When a Ge dangling bond (backed by three Ge) near the interface of GeO2 on Ge(001) (1.5 Å into the Ge from interface 2, total charge 0, reaction: Ge• + H2O → Ge-OH + H) is calculated with RPBE (remark: one path at one site in one model; more than one step, with one saddle converged; no saddle lies above both ends; not checked against measurements), the transition-state energy relative to the isolated neutral dangling bond and gas-phase H2O is 2.29 eV.